r2SCAN+rVV10 gives the etch step (*Ge)2SiF2 + F2(g) → (*Ge)SiF3 + *GeF (F2 breaking the Si-Ge back bond; once the site has reacted with 1 F2; Ge in place of two of the site's Si neighbours) on F-terminated Si(100)-(2×1), one F per dimer atom (1.18 nm² surface cell) (remark: not checked against measurements) an adsorption energy before reaction (negative if bound) of -0.18 eV and a reaction energy (from the separated reactants to the product) of -7.24 eV.
RPBE//r2SCAN+rVV10 predicts that the etch step (*O)3SiF + HBr(g) → (*O)2SiBrF + *OH (HBr breaking the Si-O back bond) on amorphous SiO2 with 4.1 OH per nm² (at the Si that starts bonded to F at 1.56, O at 1.61, O at 1.62 and O at 1.63 Å, whose 1.63 Å bond breaks, 1.45 nm² cell) (remark: not checked against measurements; one patch of a glass that a learned potential made; one site of one small amorphous model; the surface is metastable, as it has a lower form) has an adsorption energy before reaction (negative if bound) of 0.01 eV, a reaction energy (from the separated reactants to the product) of -0.73 eV and a reaction energy (from the separated reactants to the product, at the best site found) of -0.89 eV.